Computed values

Compound	Symmetry	Case	Method	Result
O3 Te1 Zn4	I-42m	-	HSE06	mean atomic volume 15.1 Å3/atom
CaZnBiSb	I4/mmm	-	HSE06	N(E) within ~0.2 eV of EF 0.118 states/eV per atom
Gd1 O4 Y1	Cm	-	PBEsol	ρ_calc 6.664 g/cc; average distance from each atom to its closest neighbor 1.993 Å; length of lattice vector a 6.562 Å; unit-cell parameter b 3.826 Å; cell length c 6.209 Å; interaxial angle β in the conventional cell 97.45 deg
Mn1 Nb1 Pd6	P4/mmm	at 10 GPa	SevenNet-l3i5 (machine-learned potential)	B0 204 GPa
In1 O4 Ta1	Cmcm	-	HSE06	theoretical band gap 4.71 eV
Ba4Co2AuZn	P-6m2	-	SevenNet-0 (machine-learned potential)	c44 1.72 GPa; Poisson's ratio (Voigt–Reuss–Hill average) 0.373; longitudinal sound velocity vl (polycrystalline) 1.700 km s⁻¹; vt (polycrystal) 0.766 km s⁻¹; θD^el 75.61 K
Ge1 Se1 Sn1 Te3	Cmc2₁	-	r2SCAN+D3(BJ)	ρ_calc 6.082 g/cc; average distance from each atom to its closest neighbor 2.680 Å; length of lattice vector a 4.080 Å; unit-cell parameter b 15.19 Å; cell length c 11.51 Å; average distance from the Sn site to its 8 nearest neighbors 3.145 Å
Cu5Zn4In	P4/mmm	+1.6% uniaxial strain along [110], other dimensions held	MACE-MPA-0 (machine-learned potential)	energy difference ΔE with respect to the unstrained lattice 1.863 meV atom⁻¹; uniaxial stress (tension positive) 2.622 GPa